Calculations on the (100) surface of Hf3CoGe2 [Pnma] (5.3 Å film) with DFT-PBEsol yield an E_vac − EF of 4.21 eV.